DFT results

Compound; Space group; System; Method; Remark; Result
Cd₂Sn₂As₃Sb; #5; neutral Sn_Sb center, calculated in a cell of 32 atoms; SCAN; doubtful; "net spin magnetisation per cell 0.093 μB; largest local magnetic moment (spin contribution) 0.025 μB"
NiAu8; I4/mmm; (001) surface, 8.0 Å film; DFT (r2SCAN); -; work function Φ 5.02 eV
Ag₂AlBSe₄; #82; -; PBEsol+D3(BJ); doubtful: it includes the strain energy of another functional's geometry; E_f -0.25 eV per atom
(110) Mg₂ZrTi surface; #99; thickness t = 4.2 Å; PBEsol+DMFT; -; "largest lasting magnetic moment of any d shell in the paramagnetic regime 0.444 μB; largest instantaneous d-shell moment m_inst 1.768 μB; mass enhancement m*/m 1.186"